{"formula": "gaseous MoO2(NH2)(iPr-amd)⁺", "case": "doublet, cation of: amido(N,N'-diisopropylacetamidinato)dioxomolybdenum", "xc": "ωB97X-D3(BJ)", "maximum N-Mo-O angle [degrees]": 121, "O–Mo–O valence angle [degrees]": 112}